Computed values

We ran ωB97M-V//r2SCAN+rVV10 on the reaction O-WCl3(OH)* + H2O → O-WCl2(OH)2* + HCl (co-reactant's ligand exchange; following O-H* + WCl5 → O-WCl4* + HCl and then O-WCl4* + H2O → O-WCl3(OH)* + HCl; the grafted W is bonded to one O and one OH of the surface) on α-cristobalite SiO2(101) with 4.9 single silanols per nm² (1.63 nm² cell) (remark: r2SCAN+rVV10 missed its lab check on barriers; a higher saddle may lie on the way; a lower path may exist) and found that its activation energy from the adsorbed state is 1.15 eV, its TS energy vs. separated reactants is -0.02 eV, its reverse activation barrier measured from the adsorbed final state is 0.14 eV and its overall reaction barrier, maximum energy rise from any state to a subsequent state, including product desorption is 1.41 eV.
We ran HSE06 on a Sc–vacancy defect pair ($\mathrm{Sc_{Si}}$–$\mathrm{Va_{Si}}$) in 4H-SiC (Si(k) and Si(k) sites, total magnetization 1 μ_B (q = 0) and 2 μ_B (q = -1)) (remark: the same atoms are lower as another defect; the spin is unsure; may be a broken-symmetry spin state; from an extrapolated curve; such barriers missed their lab check, and real ones can be far lower) and found that its classical hole trapping barrier from configuration-coordinate potential energy curves, defect charge -1 before capture is 0.35 eV.
We ran HISS + transition-state theory with a kT/h prefactor on an O vacancy near the amorphous Al$_2$O$_3$/β-Ga$_2$O$_3$($\bar{2}$01) interface (1.0 Å into the amorphous Al2O3 from interface 2, total charge 0, reaction: the O vacancy + H2 → 2 H on its cations) (remark: one path at one site in one model; not checked against measurements) and found that its log10 of the zero-point-energy-corrected forward reaction frequency in Hz (s⁻¹) at 125 °C is -1.1, its log10 of the zero-point-energy-corrected forward reaction frequency in Hz (s⁻¹) at 400 °C is 4.9, its base-10 logarithm of the reverse rate constant (s⁻¹) including zero-point energy at 125 °C is -26.8 and its base-10 logarithm of the reverse rate constant (s⁻¹) including zero-point energy at 400 °C is -10.4.
When a Pt interstitial ($\mathrm{Pt_{i}}$) in alpha-Al$_2$O$_3$ (space group R$\bar{3}$c) (spin state with total moment 0 μB for defect charge +2 and 1 μB for defect charge +1) is calculated with r²SCAN (remark: such barriers missed their lab check, and real ones can be far lower), the electron capture barrier E$_b$ (classical, CCD, initial charge state q = +2) is 1.27 eV, the non-radiative electron-capture barrier by Marcus theory, starting from charge state +2 is 0.75 eV, the classical hole trapping barrier from configuration-coordinate potential energy curves, defect charge +1 before capture is 0.29 eV and the non-radiative hole-capture barrier by Marcus theory, starting from charge state +1 is 0.17 eV.
We ran r²SCAN on an O atom (bonded to 3 In and 1 Ga; 3.95 Å from the defect) at an O vacancy with one H 4.0 Å away (charge -1; as H on metal; the missing O was bonded to 2 In and 2 Zn; the metals nearest to the vacant site are In at 1.3 Å, In at 1.7 Å, In at 2.8 Å, Zn at 3.8 Å and Ga at 3.8 Å) in a-InGaZnO (In:Ga:Zn = 3:1:2) (remark: not checked against measurements; a learned potential made the glass; metals trap two of the electrons, and in HSE06 such forms are almost never as stable as charge +1; without the cell's charged background, about 0.2 eV higher per unit of positive charge; with the core hole its sign may differ) and found that its O 1s XPS binding energy shift (initial-state approximation) referenced to the mean of all O sites in the defect-free film is 0.22 eV and its O 1s binding energy shift in the initial-state approximation, relative to the same atom without the defect is 0.04 eV.
We ran r2SCAN on HSE06 geometries on a Ge–Si defect pair ($\mathrm{Ge_{La}}$–$\mathrm{Si_{La}}$) in A-type La$_2$O$_3$ (charge -1, spin 1/2, about C1 symmetry, nucleus: O with 3 La at 2.24 to 2.32 Å, 3.15 Å from the atom with the most spin) (remark: this charge is never the stable one; in a test radical the isotropic part was over 25% off the all-electron value) and found that its ¹⁷O Fermi contact term is -14.1 MHz and its axial component of the ¹⁷O hyperfine tensor, (A∥ − A$_{iso}$)/2 is -2.43 MHz.
We ran PBEsol on Ti-site Al at the Σ5 (210)[001] symmetric tilt grain boundary of cubic rock-salt TiN (Γ = 1/0.80 atoms/nm²) (remark: not checked against measurements) and found that its minimum segregation energy over all sites, relative to a substitutional site in bulk TiN (negative if bound) is -0.01 eV.
We ran PBEsol ΔSCF on r2SCAN+rVV10 geometries on a Br atom (bonded to 4 Cu of the surface) of reacted HBr (split into Br (on Cu) and H (on Cu)) on bare Cu(100) (coverage 0.99 per nm²) (remark: other products may be lower) and found that its Br 3d5/2 BE (vs. E$_F$, one-point calibration to experiment) is 69.20 eV.
We ran optB86b-vdW on a bilayer of H-MoSeTe (Te-Mo-Se from the bottom) on H-MoSeTe (Se-Mo-Te from the bottom) sliding from AbA BaB to AbA CbC stacking (sites lettered from the bottom, anions in capitals) (remark: not checked against measurements) and found that its fixed lattice constant (a = a$_{monolayer}$) is 3.405 Å.
When AlHCl$_2$(ads) on NiAl(100) with Al termination is calculated with RPBE//rev-vdW-DF2 (remark: the same calculation in rev-vdW-DF2 missed its lab check), the adsorption energy, with more negative values meaning stronger binding is -1.78 eV and the formation energy E$_f$ with respect to solid aluminum and gaseous HCl and H$_2$ is -3.40 eV.
We ran PBEsol on randomly placed Cr atoms on Mo sites in Mo (space group Im-3m) (6.0 per 100 lattice sites, begun with parallel moments) and found that its volumetric mass density is 10.3 g/cm^3 and its volume change relative to the perfect crystal with the same number of lattice sites (uncertainty at least 0.5 percentage points) is -1.4 %.
We ran ωB97M-V//ωB97X-D3(BJ) on the gas-phase dissociative ionization e⁻ + RuH(iPr-amd)(CO)2 → Ru(iPr-amd)(CO)2 + H⁺ + 2 e⁻ (iPr-amd: N,N'-diisopropylacetamidinato) (remark: not checked against measurements) and found that its thermochemical onset at 0 K is 16.26 eV.
We ran HSE06 on r2SCAN geometries on an O atom (neighbours In at 2.06 Å (which has 5 O), In at 2.09 Å (4 O), In at 2.14 Å (6 O); 3.53 Å from the defect) at an O vacancy (charge +2; the missing O was bonded to 3 In; nearest metals In at 2.5 Å, In at 2.6 Å, In at 2.9 Å, Ga at 3.1 Å and In at 3.2 Å) in amorphous In-Ga oxide (In:Ga = 3:1) (remark: such values missed their lab check; a learned potential made the glass; includes a lasting rearrangement of the glass) and found that its C_Q(¹⁷O) is 5.57 MHz and its asymmetry parameter of the nuclear quadrupole interaction is 0.44.
We ran harmonic transition-state theory on RPBE//rev-vdW-DF2 on H loss from SiHI$_2$* to give SiI$_2$* and H* on the Si-terminated (110) facet of Mo$_3$Si already carrying 14.8 F adatoms per nm² (A = 1.35 nm²) (remark: the surface itself rearranges; the layer rearranges into a higher form than its reference, and a lower one may exist; the layer has a lower arrangement that the search missed; may include a further rebuilding of the surface) and found that its log10 of the forward rate coefficient in s⁻¹ at 200 °C is 5.6, its log10 of the forward rate coefficient in s⁻¹ at 300 °C is 6.8 and its log10 of the forward rate coefficient in s⁻¹ at 400 °C is 7.7.
We ran LAK on r2SCAN geometries on Sb-doped MgZnO$_2$ (Pmc2₁), 6.25% Sb_Mg, 1.3×10²¹ cm⁻³ (ordered alloy, neutral dopants (periodic supercell), pristine r2SCAN lattice, site symmetry C$_s$, spin-orbit coupling excluded) (remark: the same calculation in HSE06 missed its lab check; another form is close in energy, and other methods may prefer it; the mass is rough, as the band is strongly mixed) and found that its electron optical effective mass is 0.688 m0 and its bare plasma energy is 1.63 eV.
When the O atom (of those within 4 Å) whose 1s level changes most at an O vacancy holding one H (charge -1; with two electrons trapped on metals) in a-InGaZnO (In:Ga:Zn = 1:3:6) is calculated with HSE06 on r2SCAN geometries (remark: such values missed their lab check; a learned potential made the glass; some sites may ionize in a larger cell; some sites aren't minima in HSE06; some sites include a lasting rearrangement of the glass; most sites are probably less stable than at charge +1), the average absolute ¹⁷O quadrupole coupling constant C_Q for 31 sites is 3.57 MHz, the 31-site minimum of the magnitude of C_Q = eQV_zz/h for O-17 is 1.10 MHz, the highest absolute value of C_Q(¹⁷O) across 31 sites is 5.94 MHz, the standard deviation (1σ) of the magnitude of the ¹⁷O quadrupolar coupling constant C_Q over 31 sites is 1.50 MHz, the ¹⁷O C_Q magnitude (mean of the 4 sites with 2 Ga and 1 Zn neighbors) is 4.73 MHz and the ¹⁷O C_Q magnitude (mean of the 6 sites with 1 Ga and 2 Zn neighbors) is 4.90 MHz.
We ran rev-vdW-DF2 on diffusion of the interstitial O along the coincidence interface of Si-terminated CoSi2(111) with two sheets of graphene (3:7 coincidence cell, 10.9° rotation, graphene strained 0.1% and 0.1%) (remark: the same calculation in r2SCAN missed its lab check; an idealized interface) and found that its barrier height for diffusive migration along [$\bar{1}$01] is 0.58 eV, its barrier height for diffusive migration along [1$\bar{2}$1] is 0.58 eV, its excess migration barrier over bulk for the easiest direction is -0.30 eV and its migration barrier in the easiest direction minus the bulk's, plus the segregation energy is -1.68 eV.
When the reactant complex of the gas-phase ligand exchange Ru(MeCp)2 + AlCl3 → Ru(MeCp)Cl + Al(MeCp)Cl2 (singlet) is calculated with PW6B95-D3(BJ)//ωB97X-D3(BJ) (remark: not checked against measurements), the H$_{rel}$ (298 K, separated reactants as zero) is -71.3 kJ/mol.
When a V_O–F complex near the o-Hf$_{0.5}$Zr$_{0.5}$O$_2$(100)/a-SiO$_2$ interface (within non-crystalline SiO$_2$, 5.7 Å from interface no. 1) is calculated with HSE06 (remark: one site in one model; shallow levels aren't counted), the lowest-energy charge state with the Fermi level at the valence-band maximum of orthorhombic Hf$_{0.5}$Zr$_{0.5}$O$_2$ is 1 e and the thermodynamically stable charge state at E$_F$ = E$_{CBM}$ of orthorhombic Hf$_{0.5}$Zr$_{0.5}$O$_2$ is -1 e.
We ran r²SCAN on cubic Al$_3$Sc (space group Pm$\bar{3}$m) (L1₂ structure, superimposed hydrostatic tension of 2 GPa, [100] tension, other stresses relaxed, stress and strain relative to the dilated cell) and found that its lateral strain ε$_{lat}$ normal to the plane containing the load axis and [010] at 1% longitudinal tensile strain is -0.1 %, its lateral strain ε$_{lat}$ normal to the plane containing the load axis and [010] at 2.5% longitudinal tensile strain is -0.3 %, its lateral strain ε$_{lat}$ normal to the plane containing the load axis and [010] at 5% longitudinal tensile strain is -0.6 %, its lateral strain ε$_{lat}$ normal to the plane containing the load axis and [010] at 7.5% longitudinal tensile strain is -0.9 % and its lateral strain ε$_{lat}$ normal to the plane containing the load axis and [010] at 10% longitudinal tensile strain is -1.2 %.
We ran r²SCAN on Cr substituting for Al at the Σ3 (111)[1-10] symmetric tilt grain boundary in CsCl-type RuAl (substituting on the most open Al site, one solute atom per 0.62 nm²) (remark: not checked against measurements) and found that its impurity segregation energy with respect to a substitutional lattice site in bulk RuAl (negative if bound) is 0.09 eV.
We ran r2SCAN ΔSCF on r2SCAN+rVV10 geometries on a C atom (in C4H10N; bonded to 2 H, N and C; one of 2 alike) of the adsorbed product of the step SiH2(NEt2)2 → SiH2(NEt2)* + NEt2* on bare monoclinic HfO2(-111) (coverage 0.76 per nm²) (remark: not checked against measurements; the product may have lower forms) and found that its core-level C 1s binding-energy shift relative to C bonded to 2 H, N and C in gaseous SiH2(NEt2)2 is -1.33 eV, its initial-state part of the C 1s shift (relative to C bonded to 2 H, N and C in gaseous SiH2(NEt2)2) is -0.10 eV and its final-state (screening) part of the C 1s shift (relative to C bonded to 2 H, N and C in gaseous SiH2(NEt2)2) is -1.23 eV.
We ran rev-vdW-DF2 on CHCHCHC(a) → CCHCHC(a) + H(a) on the Pt(111) facet (remark: this method missed its lab check) and found that its intrinsic activation energy of the surface step, from the adsorbed reactant is 0.46 eV.
We ran DD-PBE0 on HSE06 geometries on Al on Si's site next to N on O's site in HfSiO4 (space group I41/amd) (charge +3, spin 1/2, about C1 symmetry, nucleus: Hf with 8 O at 2.07 to 2.64 Å, 3.44 Å from the atom with the most spin) (remark: the isotropic part lacks core polarization) and found that its isotropic hyperfine coupling constant of ¹⁷⁷Hf is 5.17 MHz and its ¹⁷⁷Hf anisotropic hyperfine parameter b (A∥ = a + 2b) is 1.32 MHz.
When an H atom (neighbours In at 1.86 Å (which has 5 O), In at 2.03 Å (5 O); nearest O at 2.44 and 2.53 Å) at interstitial H (charge -1; as H on metal; nearest metals In at 1.9 Å, In at 2.0 Å, Zn at 2.7 Å, In at 2.9 Å and In at 3.5 Å) in amorphous In-Zn mixed oxide with a molar In-to-Zn ratio of 5:1 is calculated with HSE06 on r2SCAN geometries (remark: such values missed their lab check, which had only other elements; a learned potential made the glass; usually not the lowest form at this charge; includes a lasting rearrangement of the glass), the quadrupolar coupling C_Q(²H) is 0.061 MHz and the asymmetry parameter of the nuclear quadrupole interaction is 0.13.
When a Zn atom (bonded to 4 O at 1.90 to 2.15 Å) in amorphous In-Ga-Zn oxide (In:Ga:Zn = 2:3:1) (defect-free, quenched sample 8) is calculated with r2SCAN with semicore states (remark: such values missed their lab check; a learned potential made the glass), the C_Q(⁶⁷Zn) is 33.1 MHz.
We ran LAK on r2SCAN geometries on heavily doped AlSb (F-43m) with 3.12% substitution of Sb by C ([C] = 5.4×10²⁰ cm⁻³) (ordered doping with neutral centers, lattice parameters constrained to undoped r2SCAN+rVV10 values, excluding spin-orbit coupling) (remark: not checked against measurements) and found that its E$_F$ depth below E$_V$ (undoped host in the RBA, same hole density p) is 0.180 eV and its rigid-band density of states at the Fermi level of the undoped host at the same hole concentration is 4.5e+21 per eV per cm³.
We ran r2SCAN on HSE06 geometries on C on N's site next to Ti on Al's site in wurtzite AlN (space group P63mc) (charge +1, spin 1/2, about C3v symmetry) and found that its net unpaired spin on all aluminum atoms combined is 0.02 electrons, its net unpaired spin on all carbon atoms combined is 0.59 electrons, its net unpaired spin on all nitrogen atoms combined is 0.19 electrons and its net unpaired spin on all titanium atoms combined is 0.20 electrons.
We ran LDA on the AbBcBbA BcCaCcB to AbBcBbA CaAbAaC sliding transition of a parallel MoSi$_2$N$_4$ bilayer (1 GPa out-of-plane compression, bottom-to-top site notation, anions capitalized) (remark: not checked against measurements) and found that its shear-type domain boundary energy (Frenkel-Kontorova) is 1.700 eV/nm, its tensile domain wall energy γ$_{DW}$ from the Frenkel-Kontorova model is 2.877 eV/nm and its tensile DW width (FK model) is 11.11 nm.
We ran DD-r2SCAN on a C–vacancy defect pair ($\mathrm{C_{Si}}$–$\mathrm{Va_{Ge}}$) in zinc-blende SiGe (space group F$\bar{4}$3m) (alloy with ordered site occupancy, spin-only moment 0 μ_B at charge state 0, 1 μ_B at charge state -1) (remark: the same atoms are lower as another defect; the spin is unsure; may be a broken-symmetry spin state; such values missed their lab check) and found that its full width at half maximum of the emission band at 0 K for hole capture at charge -1 is 0.05 eV.
We ran HISS on interstitial H near the interface of SiO2 on the polar faces of Al0.25Ga0.75N (2.4 Å into the amorphous SiO2 from interface 1, the metal face, (0001), of Al0.25Ga0.75N against SiO2, bonded to 1 O at charge +1, bonded to 1 Al + 1 Si at charge -1) (remark: one site in one model; shallow levels aren't counted; its depth differs with its charge) and found that its stable charge state at the VBM of Al$_{0.25}$Ga$_{0.75}$N is 1 e and its q (E$_F$ at Al$_{0.25}$Ga$_{0.75}$N CBM) is -1 e.
When acidic Al–N hydrolysis (cluster: AlCl₂(H₂O)-NH₂, model for: AlN, etchant: aq. H₃O⁺) (3 additional explicit water molecules, 1 M etchant, hydrolysis) is calculated with ωB97M-V/SMD//B3LYP-D4 (remark: this method missed its lab check; includes the metal's uptake of water; the metal may hold too few waters), the Gibbs free energy of the reactant complex relative to the separated reactants at 25 °C is -22.8 kJ/mol, the transition-state Gibbs energy measured from the separated reactants, for breaking of the Al-N bond and transfer of H, 25 °C is 36.9 kJ/mol and the relative free energy of the product complex (PC) at 25 °C, with the sum of the isolated reactants set to zero is -15.9 kJ/mol.